First-principles data

At the r2SCAN on r2SCAN+rVV10 geometries level, a surface Mo atom (bonded to 10 Mo, and to C of the adsorbate; level with the adsorbate-free surface's top heavy atom; one of 2 alike) beside the adsorbed product of the step ZnEt2 → ZnEt* + Et* on adsorbate-free Mo (110) facet (at a coverage of 0.89/nm²) (remark: the product may have lower forms) shows a ground-state Bader charge of Mo of 0.10 e and a QTAIM charge of Mo in the presence of the core hole, including the hole's charge of -0.33 e. According to r2SCAN on r2SCAN+rVV10 geometries, a Mo atom (in Cl3MoO; bonded to O and 3 Cl, and to O of the surface) of reacted MoOCl4 (split into Cl3MoO (on O) and Cl (on Si)) on F/a-SiO2 at 4.1 F atoms nm⁻² (at a coverage of 0.69/nm²) (remark: one small patch, and a learned potential made the glass; the surface is metastable, as it has a lower form; other products may be lower; less sure, as electrons probably drifted into a level that the hole pulls down) has a QTAIM charge of Mo in the presence of the core hole, including the hole's charge of 2.14 e and a ΔN_Bader of the adsorbate (core-hole state minus ground state, overestimates charge transfer) of 0.33. At the r2SCAN on r2SCAN+rVV10 geometries level, a Mo atom (bonded to 2 O and 2 Cl, and to F of the surface) of intact adsorbed MoO2Cl2 on surface-fluorinated (-111)-oriented monoclinic HfO2 (fluorine areal density 18.3 nm⁻²) (at a coverage of 0.76/nm²) (remark: the surface is metastable, as it has a lower form; a bond of the surface opens; less sure, as electrons probably drifted into a level that the hole pulls down) shows a QTAIM charge of Mo in the presence of the core hole, including the hole's charge of 2.21 e and a ΔN_Bader of the adsorbate (core-hole state minus ground state, overestimates charge transfer) of 0.19.